Task: estimate the HSE06-D3(BJ)//r2SCAN+rVV10 result for the reaction O-Hf(NEtMe)3* + H2O → O-Hf(NEtMe)2(OH)* + HNEtMe (co-reactant's ligand exchange; following O-H* + Hf(NEtMe)4 → O-Hf(NEtMe)3* + HNEtMe; the grafted Hf is bonded to one O and one OH of the surface) on α-cristobalite SiO2(101) with 4.9 Q3 silanols (single Si-OH) per nm² (cell cross-section 1.63 nm² parallel to the surface) (remark: not checked against measurements).
Answer: adsorption energy before reaction (negative if bound) -0.70 eV and reaction energy (from the separated reactants to the separated products) -0.59 eV

Task: estimate the ωB97M-V//r2SCAN+rVV10 result for the etch step (*Si)GeH2F + HF(g) → *SiH + GeH2F2(g) (HF breaking the last Ge-Si back bond) on Si(111):H with one H per top Si (simulation cell with a 1.15 nm² cross-section parallel to the surface) (remark: not checked against measurements).
Answer: adsorption energy before reaction (negative if bound) -0.40 eV, reaction energy (from the separated reactants to the separated products) -0.19 eV, reaction energy (from the separated reactants to the adsorbed products, before desorption) -0.32 eV and desorption energy of the gaseous product 0.13 eV